Calculated properties

Compound, Method, Change in zero-point vibrational energy (ZPVE) upon adsorption [eV], Bader charge on the adsorbate (net) [e], Work function change upon adsorption at one adsorbate per 0.94 nm² [eV], Maximum harmonic vibrational wavenumber of the adsorbate [cm⁻¹]
H2* on Al/Ni-terminated NiAl(110), rev-vdW-DF2, 0.03, -0.02, 0.00, 4267